Simulation summary

## Be2SSe in I-42d
DFT (LDA) results
Debye temperature (elastic): 558.4 K

## Mg₅S₂SeTe₂ in R3m
DFT-HSE06 results
calculated energy band gap: 2.39 eV

## VMnAl in I4mm
TM results
electronic density of states near the Fermi level (within about 0.2 eV): 0.933 states/eV per atom
mean Fermi velocity ⟨vF⟩: 2.324 10⁵ m/s

## Ba2SeH2 in P-3m1
DFT-PBEsol results
mh* (harmonic average over directions): 0.618 m_e
G_Hill: 18.81 GPa
Young's modulus (Voigt–Reuss–Hill average): 47.66 GPa
C11: 56.68 GPa
C12: 19.28 GPa